Computed values

When MoCu4 (I4/mmm, #139) is calculated with r²SCAN, the closest Cu–Cu contact distance is 2.52 Å and the closest Mo–Mo contact distance is 2.56 Å.
When Am2O2(SO4) (C2/c, #15) is calculated with r²SCAN, the shortest S–O bond length is 1.47 Å and the shortest Am–O bond length is 2.33 Å.
We ran r²SCAN on SrCoSi2 (R-3m, #166) and found that its shortest Co–Si bond length is 2.33 Å and its shortest Sr–Si bond length is 3.19 Å.
We ran r²SCAN on Y2Rh4Ga3Al (P-4m2, #115) and found that its shortest Rh–Ga bond length is 2.43 Å, its shortest Rh–Al bond length is 2.47 Å and its shortest Y–Rh bond length is 3.15 Å.
We ran r²SCAN on Sr9Ge3N2 (P-3m1) and found that its shortest Sr–N bond length is 2.44 Å and its shortest Sr–Ge bond length is 3.63 Å.
We ran r²SCAN on Sc3InP (Pm-3m, #221) and found that its shortest Sc–P bond length is 2.44 Å and its shortest Sc–In bond length is 3.45 Å.
When C12H10Dy2O16 (P-1, #2) is calculated with r2SCAN+rVV10, the shortest H–O bond length is 0.97 Å, the shortest H–C bond length is 1.09 Å, the shortest C–O bond length is 1.24 Å, the closest C–C contact distance is 1.39 Å and the shortest Dy–O bond length is 2.29 Å.
We ran r²SCAN on HfNbCS (P-6m2, #187) and found that its shortest Hf–C bond length is 2.25 Å, its shortest Nb–C bond length is 2.25 Å, its shortest Nb–S bond length is 2.60 Å and its shortest Hf–S bond length is 2.67 Å.
When KTlHfF6 (P-31c, #163) is calculated with r²SCAN, the shortest Hf–F bond length is 2.01 Å, the shortest K–F bond length is 2.67 Å and the shortest Tl–F bond length is 2.80 Å.
We ran r²SCAN on La2Ge5 (Cmmm, #65) and found that its closest Ge–Ge contact distance is 2.53 Å and its shortest La–Ge bond length is 3.14 Å.
We ran r²SCAN on BaY4Si5O17 (P21/m, #11) and found that its shortest Si–O bond length is 1.61 Å, its shortest Y–O bond length is 2.20 Å and its shortest Ba–O bond length is 2.68 Å.
When Sn5GeSe6 (C2/m, #12) is calculated with r2SCAN+rVV10, the shortest Ge–Se bond length is 2.86 Å and the shortest Sn–Se bond length is 2.93 Å.
When CoInPaS3 (Cmcm, #63) is calculated with r²SCAN, the shortest Co–S bond length is 2.28 Å, the shortest Pa–S bond length is 2.68 Å and the shortest In–S bond length is 3.17 Å.
We ran r²SCAN on Ti5NbGa3 (P63/mcm, #193) and found that its shortest Ti–Ga bond length is 2.61 Å, its closest Nb–Nb contact distance is 2.72 Å and its closest Ti–Ti contact distance is 2.72 Å.
When FeTc2O8 (C2/m, #12) is calculated with r2SCAN+rVV10, the shortest Tc–O bond length is 1.69 Å and the shortest Fe–O bond length is 1.99 Å.
We ran r²SCAN on CaAl3 (R-3m, #166) and found that its closest Al–Al contact distance is 2.70 Å and its shortest Ca–Al bond length is 3.24 Å.
When La3Ge3Br2 (C2/m, #12) is calculated with r2SCAN+rVV10, the closest Ge–Ge contact distance is 2.54 Å, the shortest La–Br bond length is 3.01 Å and the shortest La–Ge bond length is 3.08 Å.
We ran r²SCAN on γ0-lithium zinc orthosilicate and found that its shortest Si–O bond length is 1.63 Å, its shortest Li–O bond length is 1.93 Å and its shortest Zn–O bond length is 1.94 Å.
We ran r2SCAN+rVV10 on Fr2NaAmI6 (Fm-3m, #225) and found that its shortest Am–I bond length is 3.06 Å, its shortest Na–I bond length is 3.06 Å and its shortest Fr–I bond length is 4.33 Å.
We ran r²SCAN on CsUO3F (P21/m, #11) and found that its shortest U–O bond length is 1.83 Å, its shortest U–F bond length is 2.50 Å and its shortest Cs–O bond length is 3.03 Å.
We ran r²SCAN on copper silicofluoride (P-1, #2) and found that its shortest Si–F bond length is 1.65 Å and its shortest Cu–F bond length is 1.93 Å.
When Y3Au2Ge4 (C2/m) is calculated with r²SCAN, the closest Ge–Ge contact distance is 2.45 Å, the shortest Au–Ge bond length is 2.48 Å and the shortest Y–Ge bond length is 3.02 Å.
We ran r2SCAN+U on Ca2ZrWO6 (P21/c, #14) and found that its shortest W–O bond length is 2.02 Å, its shortest Zr–O bond length is 2.06 Å and its shortest Ca–O bond length is 2.35 Å.
When CaY2GeC (P4/mmm, #123) is calculated with r²SCAN, the shortest Ca–C bond length is 2.42 Å, the shortest Y–C bond length is 2.42 Å and the shortest Y–Ge bond length is 3.42 Å.
We ran r²SCAN on Zr5Al2Te2 (Cmce, #64) and found that its closest Al–Al contact distance is 2.63 Å, its shortest Zr–Al bond length is 2.85 Å and its shortest Zr–Te bond length is 2.96 Å.
We ran r2SCAN+U on RbCaCrO4 (P21/m, #11) and found that its shortest Cr–O bond length is 1.69 Å, its shortest Ca–O bond length is 2.35 Å and its shortest Rb–O bond length is 2.82 Å.
When V2OF7 (Cm, #8) is calculated with r2SCAN+U+rVV10, the shortest V–O bond length is 1.56 Å and the shortest V–F bond length is 1.71 Å.
We ran r²SCAN on YSc2Ir3 (P4/mmm, #123) and found that its shortest Sc–Ir bond length is 2.77 Å and its shortest Y–Ir bond length is 2.96 Å.
When Rb2ZnPdF6 (Fm-3m, #225) is calculated with r²SCAN, the shortest Zn–F bond length is 2.03 Å, the shortest Pd–F bond length is 2.18 Å and the shortest Rb–F bond length is 2.98 Å.
When Na2SrPaS4 (I-4m2) is calculated with r2SCAN+rVV10, the shortest Pa–S bond length is 2.67 Å, the shortest Na–S bond length is 2.85 Å and the shortest Sr–S bond length is 2.87 Å.
We ran r²SCAN on K2UPuN4 (P2/m, #10) and found that its shortest U–N bond length is 2.17 Å, its shortest Pu–N bond length is 2.33 Å and its shortest K–N bond length is 2.89 Å.
When BaAuZn2Ga (Imm2) is calculated with r²SCAN, the shortest Au–Ga bond length is 2.63 Å, the shortest Zn–Ga bond length is 2.63 Å and the shortest Ba–Au bond length is 3.42 Å.